First-principles data

Calculations on CdHgSTe (Pmm2, orthorhombic) (-0.8% (001) biaxial strain) with DFT (PBEsol) yield a volume per atom of 29.2 Å³/atom.
Calculations on Ge3C (R-3m, rhombohedral) with rVV10 yield a density of states within about 0.2 eV of the Fermi energy of 0.125 states/eV per atom.